| Formula | Symmetry | Case | Method | Remark | Result |
|---|---|---|---|---|---|
| CoCu2 (001) surface | I4/mmm | 22.0 Å film | PBE | - | theoretical band gap 0.00 eV |
| ReFe3 (0001) surface | P6_3/mmc | 4.0 Å film | r2SCAN | doubtful | electron work function 5.08 eV |